HSE gives the Ga2AlB2As5(010) surface (space group Cm) (3.7 Å slab) a surface energy per unit area of 0.57 J/m^2.
HSE12 predicts that the (100) surface of RbCaCl3 (space group P4/mbm) (11.1 Å film) (remark: doubtful: it includes the strain energy of another functional's geometry) has a surface energy per unit area of 0.25 J/m^2.
HSE gives the (11-20) surface of Hf2InN (space group R3m) (9.6 Å film) (remark: doubtful: it includes the strain energy of another functional's geometry) a surface energy per unit area of 1.81 J/m^2.
r²SCAN predicts that the Co4PtNi4(110) surface (space group I4/mmm) (15.9 Å slab) has a surface energy per unit area of 2.63 J/m^2.
MS-PBEl predicts that the WNi3Zn2(101) surface (space group P4/mmm) (12.9 Å slab) (remark: doubtful: it includes the strain energy of another functional's geometry) has a surface energy per unit area of 2.34 J/m^2.
r²SCAN gives the Ir2NiO6(001) surface (space group P42/mnm) (9.2 Å slab) (remark: doubtful: it includes the strain energy of another functional's geometry) a surface energy per unit area of 2.61 J/m^2.
vdW-DF-C09 gives the ordered Cs0.5Rb0.5SbS2(100) surface (space group C2) (11.8 Å slab) (remark: doubtful: it includes the strain energy of another functional's geometry) a surface energy per unit area of 0.34 J/m^2.
SevenNet-0+D3(BJ) (machine-learned potential) gives the (001) surface of CsC2N5 (space group C2/c) (6.0 Å film) a surface energy per unit area of 0.12 J/m^2.